Simulation summary

According to PET-OMat-S (machine-learned potential), ScAl₆BN₈ [P3m1, #156] has a volume per atom of 11 A^3/atom.

At the r2SCAN+D3(BJ) level, CCl₃F [Pnma, #62] (at 6 GPa) (remark: doubtful) shows a directionally averaged hole effective mass (harmonic mean) of 3.363 mₑ.